{"compound": "wurtzite GaN", "space_group": "P63mc", "system": "B on Ga's site next to a vacancy of Ga, charge -2, spin 1/2, about C1 symmetry, nucleus: Ga with 4 N at 1.93 to 1.99 Å, 1.99 Å from the atom with the most spin", "method": "r2SCAN on HSE06 geometries", "remark": "the isotropic part lacks core polarization; in a test radical the isotropic part was over 25% off the all-electron value", "isotropic ⁶⁹Ga hyperfine coupling a [MHz]": -102, "axial ⁶⁹Ga hyperfine coupling b (A∥ = a + 2b) [MHz]": -2.17}
{"compound": "monoclinic InGaZnO4", "space_group": "P2/m", "system": "tungsten–vacancy defect pair (W_In–V_Zn), Ga and Zn ordered in rows, charge +2, spin 1/2, on the In site with 6 O at a mean 2.19 Å, about C1 symmetry, nucleus: Ga with 4 O at 1.85 to 1.88 Å, 2.54 Å from the atom with the most spin", "method": "r2SCAN on HSE06 geometries", "remark": "not fully relaxed; the isotropic part lacks core polarization; in a test radical the isotropic part was over 25% off the all-electron value", "isotropic ⁶⁹Ga hyperfine coupling a [MHz]": -51.9, "axial ⁶⁹Ga hyperfine coupling b (A∥ = a + 2b) [MHz]": 0.65}
{"compound": "monoclinic Ga2O3", "system": "arsenic incorporated on the oxygen sublattice (As_O), charge 0, spin 1/2, on the O site with 3 Ga at a mean 1.91 Å, about Cs symmetry, nucleus: Ga with 4 O at 1.84 to 1.87 Å, 3.02 Å from the atom with the most spin, mean of 2 alike", "method": "DD-PBE0 on HSE06 geometries", "remark": "this charge is never the stable one; the isotropic part lacks core polarization", "isotropic ⁶⁹Ga hyperfine coupling a [MHz]": -29.8, "axial ⁶⁹Ga hyperfine coupling b (A∥ = a + 2b) [MHz]": 1.77}